According to LAK on r2SCAN geometries, an In atom (bonded to 5 O at 2.05 to 2.32 Å) in amorphous InGaZnO4 quenched at 270 K/ps (quenched structure 6, no defects) (remark: such values missed their lab check, which had only other elements; a learned potential made the glass) has a quadrupole coupling constant C_Q of ¹¹⁵In of -251 MHz.